Simulation summary

PBEsol gives SnSi9 (space group I-4) a hole mass (harmonic mean over directions) of 0.209 m_e, a shear modulus (Hill average) of 56.02 GPa, a Young's modulus (Hill average) of 138.2 GPa, an elastic constant C11 of 151.4 GPa and an elastic constant C12 of 49.00 GPa.
MACE-MPA-0 (machine-learned potential) gives Sr4Sn2TeSe5 (space group C2/m) a volume of 31.6 Å³/atom.